| crystal | space group | case | theory | CQ(¹¹B) [MHz] | site spin magnetisation (Voronoi-cell integration) [electrons] |
|---|---|---|---|---|---|
| BN | F-43m | C on N's site next to O on N's site, charge +1, spin 1/2, about C1 symmetry, nucleus: B with 1 C at 1.53 Å, 2 N at 1.53 to 1.54 Å and 1 O at 1.67 Å, 1.53 Å from the atom with the most spin | r2SCAN on HSE06 geometries | 3.06 | -0.001 |